Computed values

formula, symmetry, case, method, remark, γ_surf [J/m2], expt.
(1 0 1) Ti4FeRh surface, P4/mmm, slab thickness = 8.6 Å, PBEsol, -, 2.4, -
(0 0 1) CdSe surface, P42/mnm, slab thickness = 10.8 Å, r2SCAN, -, 0.4, -
(0 1 0) In2Ga3N3As2 surface, Cm, slab thickness = 7.2 Å, HSE06, doubtful: it includes the strain energy of another functional's geometry, 0.6, -
AgIn, P21/m, "(100) surface, 9.7 Å film", HISS, doubtful: it includes the strain energy of another functional's geometry, 0.5, -
Sr2Au2Bi, Cmmm, "(110) surface, 13.5 Å film", PET-OMat-S (machine-learned potential), -, 0.6, -
(10-11) hexagonal close-packed Ti surface, -, slab thickness = 11.0 Å, SevenNet-l3i5 (machine-learned potential), -, 1.1, Ti (P63/mmc): mean surface energy = 1.7 J/m²
(11-20) Mg2Cd2S3Te surface, R3m, slab thickness = 6.3 Å, r2SCAN, -, 0.5, -
(10-10) Hf2N surface, P-3m1, slab thickness = 13.9 Å, PBEsol, -, 2.8, -
(1 1 0) CoNi2 surface, C2/c, slab thickness = 10.6 Å, HSE06, doubtful: it includes the strain energy of another functional's geometry, 2.0, -
(1 0 0) Sc2Zn2Al surface, P4/mbm, slab thickness = 6.7 Å, SG4, doubtful: it includes the strain energy of another functional's geometry, 1.6, -
(1 0 0) Cd2Hg2ZnTe5 surface, I-4m2, slab thickness = 4.5 Å, HSE06, -, 0.1, -
(1 0 0) Zr2Ag3 surface, P4/nmm, slab thickness = 5.2 Å, PET-OMat-S (machine-learned potential), -, 1.4, -
(0 0 1) ordered Ge0.5Si0.5O2 surface, P-421m, slab thickness = 11.2 Å, revTPSS, doubtful: it includes the strain energy of another functional's geometry, 2.6, -
(11-20) GaBNP surface, P3m1, slab thickness = 4.8 Å, r2SCAN+D4, doubtful: it includes the strain energy of another functional's geometry, 1.4, -
(1 0 0) Zn6S5Se surface, C2, slab thickness = 17.2 Å, r2SCAN, -, 0.5, -
(1 0 0) TaPd surface, P4/nmm, slab thickness = 4.9 Å, rVV10, doubtful: it includes the strain energy of another functional's geometry, 2.6, -
Sc2NO, C2/c, "(001) surface, 11.1 Å film", SevenNet-l3i5 (machine-learned potential), -, 0.8, -
Ba3Zn4Ge2, C2/m, "(110) surface, 16.5 Å film", r2SCAN+SOC, doubtful: it includes the strain energy of another functional's geometry, 0.8, -
(0 0 1) InTeS surface, P21/c, slab thickness = 13.2 Å, PBEsol, -, 0.4, -
(10-10) Hf3Ir2RhAl3 surface, P-62m, slab thickness = 12.4 Å, LDA, doubtful: it includes the strain energy of another functional's geometry, 2.6, -
Sc5CuZn4, P4/mmm, "(101) surface, 9.6 Å film", r2SCAN+D3(BJ)-ATM, doubtful: it includes the strain energy of another functional's geometry, 1.9, -
(0 1 0) La6Ag5Al surface, Cmmm, slab thickness = 8.0 Å, r2SCAN, -, 0.8, -
(1 1 0) Rh4CoNi4 surface, I4/mmm, slab thickness = 10.8 Å, LDA, doubtful: it includes the strain energy of another functional's geometry, 2.9, -
(0 0 1) YGeBi surface, Cmcm, slab thickness = 10.4 Å, HSE06, doubtful: it includes the strain energy of another functional's geometry, 0.7, -